rVV10 predicts that CuGa2S4 (P-3m1) has a density of states within about 0.2 eV of the Fermi level of 0.393 states/eV per atom.